Simulation summary

one additional N atom incorporated in an amorphous Ru70Ta30 matrix, in one cell, at the highest saddle of the easiest endless path, with nearby atoms Ru 1.94, Ru 2.00, Ru 2.00, Ta 2.27, Ta 2.46, Ta 2.60 Å away | r2SCAN meta-GGA (remark: a learned potential made the glass) | imaginary frequency of N with host atoms frozen, lowest of three modes: 153 cm⁻¹ | second-highest of the three vibrational frequencies of N in the frozen host: 403 cm⁻¹ | ν_max of the three N modes (host fixed): 691 cm⁻¹